First-principles data

With r²SCAN+rVV10, we obtain for Rb₂Au₂ZrTe₄ (C222) a distance to the next valence band of 0.56 eV. With r²SCAN+rVV10, we obtain for C₁₁H₁₃NO (P2₁) a bulk modulus of 12 GPa. Calculations on KHfON (Pca2₁) with r2SCAN yield an electron density of states mass of 0.90 m_e, an effective density of conduction states at 300 K of 2.1e+19 per cm³, a distance to the next conduction band of 0.00 eV, a hole mass of 4.0 m_e, a hole density of states mass of 5.4 m_e and an effective density of valence states at 300 K of 3.2e+20 per cm³. Calculations on barium hexafluorogermanate (R3̄) with r2SCAN yield a nearest neighbours (Ge–F) of 1.80 Å and a nearest neighbours (Ba–F) of 2.80 Å. Calculations on PtCuZn₃Sn₂ (P6₃/mmc) with r2SCAN yield an elastic constant (C11) of 144 GPa, an elastic constant (C12) of 78.1 GPa, an elastic constant (C13) of 67.9 GPa, an elastic constant (C33) of 205 GPa and an elastic constant (C44) of 34.5 GPa. With r2SCAN, we obtain for AlVO4 (P-1) an elastic constant (C24) of -5.5 GPa, an elastic constant (C25) of 2.9 GPa, an elastic constant (C26) of 5.2 GPa, an elastic constant (C34) of 6.7 GPa, an elastic constant (C35) of 5.3 GPa and an elastic constant (C36) of 5.6 GPa. With r2SCAN, we obtain for Sc2HfInC (P4/mmm) a quadrupole coupling size (Hf) of 5271 MHz, a highest NQR line (Hf) of 1129 MHz, a field gradient Vzz (In) of -0.69 ×10²¹ V/m², a field gradient's asymmetry (In) of 0.00, a quadrupole coupling size (In) of 12.9 MHz and a highest NQR line (In) of 2.14 MHz. Calculations on SrY₂F₈ (C2/m) with r2SCAN yield an elastic constant (C44) of 18.0 GPa, an elastic constant (C55) of 40.3 GPa, an elastic constant (C66) of 6.7 GPa, an elastic constant (C15) of -0.8 GPa, an elastic constant (C25) of -7.0 GPa and an elastic constant (C35) of -15.8 GPa. With r²SCAN shifted to the HSE06 gap+SOC, we obtain for Ac2BiH3 (C2/m) a computed onset above band gap of 0.30 eV, an onset of direct absorption at 10 per μm of 1.46 eV, a direct absorption at 589 nm of 29 per μm and an efficiency of an ideal solar cell 0.5 μm thick by direct absorption of 21.1 %. With r2SCAN, we obtain for MnPt3Cu (Cmcm) a plasma frequency of 4.44 eV, a rms Fermi velocity of 4.81 ×10⁵ m/s, a resistivity times mean free path of 13.1 ×10⁻¹⁶ Ω m², a lowest plasma frequency of 3.57 eV, a highest plasma frequency of 5.00 eV and a resistivity times mean free path along best axis of 10.8 ×10⁻¹⁶ Ω m². With r2SCAN, we obtain for Sc₈Hf (I4/mmm) a formation energy of 0.09 eV per atom. Calculations on TiTaS₃ (P2₁/m) with r2SCAN yield a shear modulus of 53.8 GPa, a Young's modulus of 134 GPa, a Poisson ratio of 0.25, a density of 6.09 g/cm³, a hydrostatic bulk modulus of 87.9 GPa and a universal anisotropy index of 0.61. With r2SCAN, we obtain for LaMg₃In₄ (P4/mmm) an interband ε2 (0.5 eV) of 107, an interband ε2 (0.75 eV) of 96, an interband ε2 (1 eV) of 74, an interband ε2 (1.25 eV) of 51, an interband ε2 (1.5 eV) of 36 and an interband ε2 (2 eV) of 20. Calculations on CaNi₂Sn₂ (I4/mmm) with r2SCAN yield a states at the Fermi level per eV per atom of its element (Ca 3d) of 0.38, a states at the Fermi level per eV per atom of its element (Ni 3d) of 0.70, a states at the Fermi level per eV per atom of its element (Sn 5s) of 0.050 and a states at the Fermi level per eV per atom of its element (Sn 5p) of 0.44. With r2SCAN, we obtain for Zr7Sn (Fm-3m) an absorption of a small sphere in water (400 to 700 nm) of 15 μm²/μm³ and an absorption of a small sphere in water (700 to 1350 nm) of 5.3 μm²/μm³. Calculations on Cs₂KNp₂O₇ (P1̄) with r²SCAN+U yield a mean Bader basin volume (Cs) of 33.9 Å³, a mean Bader basin volume (K) of 18.3 Å³, a mean Bader basin volume (Np) of 14.7 Å³ and a mean Bader basin volume (O) of 15.3 Å³. With r2SCAN, we obtain for Na₃Ce₂NpN₆ (C2/m) a hole mass (along b) of 1.4 m_e, a hole mass (along a) of 1.4 m_e and a hole mass (normal to the ab plane) of 9.4 m_e. With r2SCAN, we obtain for PdPt₂Cu₃ (P4/mmm) a computed band gap of 0.00 eV. With r2SCAN, we obtain for LaPd8 (I4/mmm) a reflectance (450 nm) of 46 %, a reflectance (550 nm) of 56 %, a reflectance (633 nm) of 60 % and a reflectance (650 nm) of 60 %. Calculations on La₃Y (R3̄m) with r2SCAN yield a resistivity times mean free path along worst axis of 33.7 ×10⁻¹⁶ Ω m². With HSE06, we obtain for ScHf₂TaC₄ (P2/m) a computed band gap with spin-orbit coupling of 0.00 eV. Calculations on Sc₈CSe₃S₃ (R3̄m) with r2SCAN yield a permittivity at 633 nm (ε1) of -2.4 and a permittivity at 633 nm (ε2) of 7.9. With r²SCAN+U+rVV10, we obtain for CsNaFeBr4 (P-1) a computed band gap of 2.88 eV. Calculations on PbEu₂S₃ (P3̄m1) with r²SCAN+rVV10 yield a sunlight absorbed by an opaque piece of 76 %, a daylight through a 10 nm film of 70 %, a width of hyperbolic range of 0.00 eV and a mean interband ε2 from 800 to 2500 nm of 4.9. Calculations on K₅TlBr₆ (C2/m) with r²SCAN+rVV10 yield an electron density of states mass of 1.0 m_e, an effective density of conduction states at 300 K of 2.7e+19 per cm³, a distance to the next conduction band of 0.48 eV, a hole mass of 5.4 m_e, a hole density of states mass of 6.0 m_e and an effective density of valence states at 300 K of 3.7e+20 per cm³. Calculations on Y₄PdPt₃ (Pm) with r2SCAN yield a plasma frequency of 3.70 eV, a rms Fermi velocity of 4.46 ×10⁵ m/s, a resistivity times mean free path of 16.9 ×10⁻¹⁶ Ω m², a lowest plasma frequency of 3.02 eV, a highest plasma frequency of 4.12 eV and a resistivity times mean free path along best axis of 13.9 ×10⁻¹⁶ Ω m². With r²SCAN+rVV10, we obtain for the 121Sb Mössbauer spectrum of YSbTe (P4/nmm) an isomer shift against InSb (Sb) of -1.07 mm/s, a quadrupole coupling (Sb) of 18.64 mm/s, a field gradient Vzz (Sb) of -42.5 ×10²¹ V/m² and a field gradient's asymmetry (Sb) of 0.00. Calculations on La₅CuAg₄ (P4/mmm) with r2SCAN yield a states at the Fermi level per eV per atom of its element (La 5d) of 1.05, a states at the Fermi level per eV per atom of its element (La 4f) of 0.12, a states at the Fermi level per eV per atom of its element (Cu 3d) of 0.12 and a states at the Fermi level per eV per atom of its element (Ag 4d) of 0.066. With r2SCAN, we obtain for MgAgZn2 (Pmmn) a resistivity times mean free path along worst axis of 12.6 ×10⁻¹⁶ Ω m². With r²SCAN+U, we obtain for CaMnTi8(PO4)12 (R-3) a mean Bader basin volume (Ca) of 13.4 Å³, a mean Bader basin volume (Mn) of 11.8 Å³, a mean Bader basin volume (Ti) of 6.7 Å³, a mean Bader basin volume (P) of 2.8 Å³ and a mean Bader basin volume (O) of 15.8 Å³. With r²SCAN+rVV10, we obtain for Ba6Pd2I3Cl (C2/m) a field gradient Vzz (Cl) of 0.91 ×10²¹ V/m², a field gradient's asymmetry (Cl) of 0.08, a quadrupole coupling size (Cl) of 1.81 MHz and a highest NQR line (Cl) of 0.904 MHz. With r2SCAN, we obtain for Cs₂Zr(IO₃)₆ (R3̄) a distance to the next valence band of 0.16 eV.